We ran PBEsol on HSE06 geometries on an O vacancy with added 2 H (charge +4; 1.8 Å into the amorphous HfO2 from the interface; nearest its centre are H at 1.4 Å, O at 1.8 Å and O at 1.9 Å) in a stack of amorphous InGaZn4O7 with an amorphous HfO2 overlayer (remark: atoms' shifts narrowly missed their lab check; one small model of the interface; includes a wider rearrangement of the stack; the passivant doesn't stay bonded at the defect) and found that its initial-state contribution to the defect-induced O 1s binding-energy shift of an atom 5.2 Å from the defect's center is 0.22 eV.
We ran PBEsol on HSE06 geometries on a Ge dangling bond (backed by two Si and one Ge) (charge -1; 0.7 Å into the Si0.25Ge0.75 from the interface; nearest its centre are Ge at 0.0 Å, Si at 2.4 Å and Si at 2.5 Å) in a stack of SiO2 on relaxed Si0.25Ge0.75(001) (remark: atoms' shifts narrowly missed their lab check; one small model of the interface; the alloy is an ordered stand-in) and found that its initial-state O 1s core-electron binding energy shift (ΔCEBE) induced by the defect on one atom lying 3.4 Å from its centre, the higher in value of 2 classes at that radius is -0.50 eV, its change in O 1s binding energy on introducing the defect (initial-state model, single atom, lower in value of 2 kinds of site 3.6 Å from the defect centre) is -0.58 eV, its initial-state O 1s core-electron binding energy shift (ΔCEBE) induced by the defect on one atom lying 3.6 Å from its centre, the higher in value of 2 classes at that radius is -0.29 eV, its initial-state contribution to the defect-induced Si 2p binding-energy shift of an atom 3.8 Å from the defect's center is -0.29 eV, its initial-state contribution to the defect-induced Ge 2p binding-energy shift ΔE_B, averaged over 2 atoms at a distance of 3.8 Å from the defect center is -0.33 eV and its initial-state contribution to the defect-induced Si 2p binding-energy shift of an atom 3.9 Å from the defect's center is -0.39 eV.
When interstitial H (charge +1; 0.9 Å into the amorphous ZrO2 from the interface; nearest its centre are H at 0.0 Å, O at 1.0 Å and O at 2.5 Å) in a stack of amorphous SiO2 with an amorphous ZrO2 overlayer is calculated with PBEsol on HSE06 geometries (remark: atoms' shifts narrowly missed their lab check; one small model of the interface; includes a wider rearrangement of the stack), the initial-state contribution to the defect-induced O 1s binding-energy shift of an atom 1.0 Å from the defect's center is 0.87 eV, the initial-state contribution to the defect-induced O 1s binding-energy shift of an atom 2.5 Å from the defect's center is 0.19 eV, the change in Zr 3d binding energy on introducing the defect (initial-state model, single atom, lower in value of 2 kinds of site 2.8 Å from the defect centre) is 0.10 eV, the initial-state Zr 3d core-electron binding energy shift (ΔCEBE) induced by the defect on one atom lying 2.8 Å from its centre, the higher in value of 2 classes at that radius is 0.29 eV, the initial-state contribution to the defect-induced O 1s binding-energy shift of an atom 2.9 Å from the defect's center is 0.14 eV and the initial-state contribution to the defect-induced O 1s binding-energy shift ΔE_B, averaged over 2 atoms at a distance of 3.1 Å from the defect center is 0.21 eV.
We ran PBEsol on HSE06 geometries on interstitial H (charge +1; 6.9 Å into the amorphous InGaZn4O7 from the interface; nearest its centre are H at 0.0 Å, O at 1.0 Å and O at 2.1 Å) in a stack of amorphous InGaZn4O7 with an amorphous Al2O3 overlayer (remark: atoms' shifts narrowly missed their lab check; one small model of the interface; atoms move off their sites) and found that its initial-state contribution to the defect-induced O 1s binding-energy shift of an atom 1.0 Å from the defect's center is 1.10 eV, its initial-state contribution to the defect-induced O 1s binding-energy shift of an atom 2.1 Å from the defect's center is 0.22 eV, its initial-state contribution to the defect-induced O 1s binding-energy shift of an atom 2.3 Å from the defect's center is 0.21 eV, its initial-state contribution to the defect-induced Zn 2p binding-energy shift of an atom 2.5 Å from the defect's center is 0.16 eV, its initial-state contribution to the defect-induced In 3d binding-energy shift of an atom 2.6 Å from the defect's center is -0.19 eV and its initial-state contribution to the defect-induced O 1s binding-energy shift of an atom 2.7 Å from the defect's center is 0.36 eV.